Computed values

At the harmonic transition-state theory on optB88-vdW//rev-vdW-DF2 level, SiH2OC(CH3)(CHC(CH3)(O))* → SiHOC(CH3)(CHC(CH3)(O))* + H* on Ir(211) (remark: the same calculation in rev-vdW-DF2 missed its lab check on barriers; a pose with a barely broken bond is lower; the saddle is mainly another motion than the bond's breaking) shows a 200 °C forward rate constant, log10(k/s⁻¹) of 9.9, a 300 °C forward rate constant, log10(k/s⁻¹) of 10.4 and a 400 °C forward rate constant, log10(k/s⁻¹) of 10.7. At the ωB97M-V//ωB97X-D3(BJ) level, gaseous TaClBr3⁺ (cation of: tribromochlorotantalum) shows a multiplicity of the most stable spin state of 1. According to ωB97X-D3(BJ), gaseous SnMe2F (name: fluorodimethyltin) has a Hirshfeld partial charge on tin of 0.50 e, a charge per CH3 ligand (Hirshfeld) of -0.09 e, a Hirshfeld partial charge on fluorine of -0.33 e, a Hirshfeld spin on Sn of 0.68, a Hirshfeld spin density on each methyl ligand of 0.14 and a Hirshfeld spin on F of 0.05. At the rev-vdW-DF2 level, K_ad on free-standing ML 2H-MoTe2 (remark: a carrier spreads over the cell; such values missed their lab check) shows a (0/-) thermodynamic transition level above the valence band edge of 1.46 eV, a (0/-) thermodynamic transition level below the conduction band edge of -0.35 eV and an absolute (0/-1) transition level (vacuum level = 0) of -3.62 eV. At the B3LYP-D4/C-PCM with 12 explicit outer waters level, [Ti(C6H5O3)(OH)3(H2O)](aq) (octahedral, singlet, ligand bound by 1 carbonyl O and 1 phenolic O; ligand, in any protonation state: maltolate) shows a mean bond length from Ti to the ligand's phenolic O of 2.038 Å, a mean bond length from Ti to the ligand's carbonyl O of 2.136 Å, an average Ti–O distance to the hydroxo ligands of 1.848 Å, a mean Ti–O(H2O) bond length of 2.266 Å, a number of hydrogen bonds donated to outer-sphere water molecules of 4 and a no. of H-bonds accepted from outer H₂O of 5. At the r2SCAN+rVV10 level, the reaction S(g) → S(surface) on molybdenum (100) surface, bare before adsorption, with 7.6 × 10¹⁴ S atoms/cm² adsorbed (surface unit cell of 0.79 nm²) (remark: this method missed its lab check; r2SCAN+rVV10's magnetism here may be an artefact) shows a mean energy of reaction for building up this coverage from zero of -6.34 eV. At the (RPA+rSE)@PBEsol//r2SCAN+rVV10 level, the reaction O(surface) + H2S(g) → S(surface) + H2O(g) on initially bare bixbyite In2O3(111), after replacing 5.1 O per nm² by S (1.78 nm² cell) (remark: not checked against measurements) shows a mean energy of reaction for building up this coverage from zero of -0.72 eV. At the r2SCAN+rVV10 level, MoO2Cl2 adsorbed on a full inhibitor layer of methanesulfonic acid (bound by MeSO3H + OH* → CH3SO3* + H2O; 3.6 per nm²) on a-Al2O3 slab with 7.2 surface OH per nm² (1.11 nm² surface unit cell) (remark: not checked against measurements; one patch of a glass that a learned potential made; the slab has a lower form) shows an energy change on adsorption of the intact molecule (negative if bound) of -0.93 eV. According to r2SCAN+rVV10//rev-vdW-DF2, the decomposition of surface-bound CH3CHOH to surface-bound CH3CHO and hydrogen adatom on Co(0001) (remark: not checked against measurements) has a ΔEr (each adsorbed species calculated separately) of -0.79 eV. According to r2SCAN, a Zn atom (neighbours O at 1.88, 2.00, 2.03 and 2.03 Å; nearest metal Zn at 2.74 Å) in non-crystalline In–Ga–Zn oxide with [In]:[Ga]:[Zn] = 4:2:3 (undefected host, quenched structure no. 2) (remark: not checked against measurements; a learned potential made the glass) has a ΔEB(Zn 1s, initial state) with respect to the pristine-film Zn average of 0.24 eV. According to scalar-relativistic r2SCAN, an isolated neutral Zr–Zr atom pair (lowest-energy state found, separate α and β spatial orbitals) has a net number of unpaired electrons at 0.9 Å of 0.00, a net number of unpaired electrons at 1 Å of 2, a net number of unpaired electrons at 1.1 Å of 2, a net number of unpaired electrons at 1.2 Å of 2, a net number of unpaired electrons at 2 Å of 2 and a net number of unpaired electrons at 2.2 Å of 2. According to LDA, SrZrO3 with the perovskite structure ((001) film, +3% biaxial epitaxial strain, Pnma, apc ≤ bpc) (remark: the same calculation in r2SCAN+rVV10 missed its lab check; r2SCAN+rVV10 missed a lab check of how strain shifts anatase's soft mode) has a soft-mode wavenumber along a of 106 cm-1, an ω_soft (E ∥ b) of 106 cm-1, a frequency of the soft mode polarized along c of 120 cm-1, a soft-mode dielectric strength normalised to the sum over all polar phonons (E ∥ a) of 0.46, a soft-mode share of the b-axis lattice permittivity of 0.46 and a soft-mode dielectric strength normalised to the sum over all polar phonons (E ∥ c) of 0.38. At the PBEsol level, tetragonal (P42/nmc) HfO2 with Si on 6.25% of the cation sites (stress-free, one quasi-random Hf30Si2O64 cell) (remark: the same calculation in r2SCAN+rVV10 missed its lab check; the tetragonal cell is distorted, and is tetragonal only on average; the cell is held, and may deform if free; functionals disagree widely) shows a one third of the trace of the static dielectric tensor at fixed strain of 45.2, a smallest principal static relative permittivity, strain-clamped of 20.3, an intermediate principal value of the clamped static dielectric tensor of 47.2 and a maximum principal static dielectric constant, strain-clamped of 68.2. According to r2SCAN+rVV10//rev-vdW-DF2, the reaction RhCp(CO)2(g) + 1/2 chd(g) → Rh(s) + 1/2 C6H6(g) + CpH(g) + 2 CO(g) (chd: 1,3-cyclohexadiene) (remark: this method missed its lab check, putting depositions too far uphill) has a reaction energy without zero-point or thermal corrections of 1.40 eV, a reaction free energy at 200 °C with each gas at 1 bar of -0.07 eV, a reaction free energy at 300 °C with each gas at 1 bar of -0.34 eV and a reaction free energy at 400 °C with each gas at 1 bar of -0.61 eV. According to optB88-vdW//r2SCAN+rVV10, an inhibitor layer of pyridine (bound by pyridine → C5H4N* + H*) on amorphous MoO3 slab with a surface OH density of 4.1 per nm², modeling the native oxide on molybdenum (1.46 nm² surface unit cell) (remark: r2SCAN+rVV10 missed its lab check on layers' densities and losses; its electronic state is in doubt; not fully relaxed; one more molecule would fit; one patch of a glass that a learned potential made; sensitive to the site; some protons have moved; this layer may not form) has a θ_sat, until sites run out or further molecules gain over 1.0 eV less than the first of 1.4 molecules per nm². According to r2SCAN, a Zn atom (bonded to 4 O; 3.85 Å from the defect) at an O vacancy holding one H (charge -1; as H on metal; the missing O was bonded to 2 In and 1 Ga; nearest metals Ga at 1.6 Å, In at 2.3 Å, Ga at 3.3 Å, In at 3.6 Å and In at 3.7 Å) in amorphous InGaZnO4 of low density (4.75 g/cm³) (remark: not checked against measurements; a learned potential made the glass; metals trap two of the electrons, and in HSE06 such forms are almost never as stable as charge +1; without the cell's charged background, about 0.2 eV higher per unit of positive charge; with the core hole its sign may differ) has a ΔEB(Zn 1s, initial state) with respect to the pristine-film Zn average of -0.58 eV and a ΔEB(Zn 1s, initial state) with respect to the same site in the defect-free cell of -0.38 eV.